First-principles data

r2SCAN run on MoIr3Mn2 (#12) (remark: not the ground state; doubtful: a reported test of magnetic order or of stability may not show what is said of it) finished: net magnetic moment μ = 0.95 Bohr magnetons per atom
PBEsol run on Y2Mn3NiSi4 (#115) finished: net magnetic moment μ = 0.31 Bohr magnetons per atom